Calculated properties

At the DFT-PBEsol level, Ti3Rh6Sn2Ge (Immm) shows a N(E) within ~0.4 eV of E_F of 0.526 states/eV per atom, a G_H of 77.01 GPa, a modulus of elasticity (Hill average) of 205.8 GPa, a maximum phonon frequency at Γ (simulation cell) of 266.9 cm^-1, an energy relative to the composition-weighted average of TiRh₂Sn and TiRh₂Ge in their I4/mmm forms of -0.409 meV/atom and a Poisson's ratio ν_H in the Hill approximation of 0.336.